Calculated properties

Formula, Symmetry, Case, Method, Remark, Result
K2O6BrCl, "R3m, #160", "neutral missing Cl atom, cell size N_atoms = 70", DFT (LDA), -, total spin magnetic moment of the cell 1 μB; highest spin moment of any atom 0.376 μB
tetragonal perovskite BTO, -, "neutral antisite Ti on the Ba sublattice, cell size N_atoms = 40", PW91, "doubtful: the moment doesn't fit the electron count, so bands are partly filled on this k-mesh", total spin magnetic moment of the cell 1.093 μB; highest spin moment of any atom 0.862 μB
cubic Li3Bi, Fm-3m, "Te substituting for Bi, 1 in 8", DFT-r2SCAN, "doubtful: the moment doesn't fit the electron count, so bands are partly filled on this k-mesh", total spin magnetic moment of the cell 0.778 μB; highest spin moment of any atom 0.043 μB
CdCl2-type nickel(II) chloride, -, "Se substituting for Cl, 7.14% Se-doped, under -4.5% (0001) epitaxial strain", PBE+D3(BJ), -, total spin magnetic moment of the cell 13 μB; highest spin moment of any atom 1.412 μB
CdI2-type tin(IV) selenide, -, "In substituting for Sn, 1 of 9 replaced", DFT (LDA), doubtful, total spin magnetic moment of the cell 0.486 μB; highest spin moment of any atom 0.039 μB
Sn2ZnCdO6, "R3, #146", "neutral missing Zn atom, cell size N_atoms = 40", PBE+D3(BJ), -, total spin magnetic moment of the cell 2.001 μB; highest spin moment of any atom 0.134 μB
wurtzite aluminum nitride, -, "O substituting for N, dopant: O, 5.56%", DFT-PBEsol, doubtful, total spin magnetic moment of the cell 0.481 μB; highest spin moment of any atom 0.026 μB
InGa2N3, P3m1, "Mn substituting for Ga (site 3 of 4), 1 in 12", DFT-PBEsol, "doubtful: the moment doesn't fit the electron count, so bands are partly filled on this k-mesh", total spin magnetic moment of the cell 3.873 μB; highest spin moment of any atom 3.392 μB
Ge3N4, P31c, "C substituting for N (site 3 of 4), 1 in 16", DFT-PBE, -, total spin magnetic moment of the cell 1 μB; highest spin moment of any atom 0.846 μB
normal spinel zinc orthostannate, -, "neutral missing Sn atom, cell size N_atoms = 28", DFT-PBE, doubtful, total spin magnetic moment of the cell 4.002 μB
boron nitride (BN), -, "Si substituting for B in a sheet, dopant: Si, 11.1%", DFT-r2SCAN, -, total spin magnetic moment of the cell 1 μB; highest spin moment of any atom 0.098 μB
ordered Mg0.375Zn0.625O, "P3m1, #156", "neutral missing Mg atom (site 3 of 3), cell size N_atoms = 48", DFT-r2SCAN, "doubtful: the moment doesn't fit the electron count, so bands are partly filled on this k-mesh", total spin magnetic moment of the cell 1.84 μB; highest spin moment of any atom 0.342 μB
ordered Sn0.75Ge0.25O2, "Cmmm, #65", "neutral missing Sn atom (site 1 of 2), cell size N_atoms = 24", DFT-PBEsol, -, total spin magnetic moment of the cell 3.996 μB; highest spin moment of any atom 0.469 μB
In8Te3Se3S2, "P3m1, #156", "Si substituting for In (site 4 of 8), dopant: Si, 12.5%", PBE+D3, doubtful, total spin magnetic moment of the cell 0.185 μB; highest spin moment of any atom 0.044 μB
2H-molybdenum diselenide, -, "Sb substituting for Mo, 1 of 8 replaced", r²SCAN+rVV10, -, total spin magnetic moment of the cell 1 μB; highest spin moment of any atom 0.312 μB
MgBrI, -, "Te substituting for I in a sheet, 1 in 12", DFT-PBEsol, -, total spin magnetic moment of the cell 1 μB; highest spin moment of any atom 0.306 μB
nickel(II) oxide (NiO), "R-3m, #166", "Cu substituting for Ni, 1 of 14 replaced", DFT-PBE, -, total spin magnetic moment of the cell 1 μB; highest spin moment of any atom 1.335 μB
FePCl, "Pmn21, #31", "neutral Fe self-interstitial, cell size N_atoms = 24", DFT-PBEsol, -, total spin magnetic moment of the cell 2 μB; highest spin moment of any atom 1.460 μB
magnesium metasilicate (MgSiO3), "C2/m, #12", "Ag substituting for Mg, 1 of 6 replaced", DFT-PBEsol, -, total spin magnetic moment of the cell 1 μB; highest spin moment of any atom 0.400 μB
GeBiSbSe4, -, "Sn substituting for Sb in a sheet, 1 in 4", DFT (LDA), "doubtful: the moment doesn't fit the electron count, so bands are partly filled on this k-mesh", total spin magnetic moment of the cell 0.752 μB; highest spin moment of any atom 0.052 μB
ordered Ga0.75Al0.25P, "P-4m2, #115", "Si substituting for P (next to 4 Ga), 1 of 16 replaced", PBE+D3, doubtful, total spin magnetic moment of the cell 0.004 μB; highest spin moment of any atom 0.001 μB
Al2InN3, "P3m1, #156", "neutral missing Al atom (site 4 of 4), cell size N_atoms = 48", DFT-PBEsol, "doubtful: the moment doesn't fit the electron count, so bands are partly filled on this k-mesh", total spin magnetic moment of the cell 2.004 μB; highest spin moment of any atom 0.383 μB
Hg3Cd3Se2Te4, "P3m1, #156", "In substituting for Cd (next to 3 Se and 1 Te), 1 of 9 replaced", DFT-PBEsol, "doubtful: the moment doesn't fit the electron count, so bands are partly filled on this k-mesh", total spin magnetic moment of the cell 0.555 μB; highest spin moment of any atom 0.081 μB
Fe2SrP4O14, "P-1, #2", "Mn substituting for Fe (site 2 of 2), 1 of 4 replaced", r²SCAN+rVV10, not the ground state, total spin magnetic moment of the cell 19 μB; highest spin moment of any atom 3.967 μB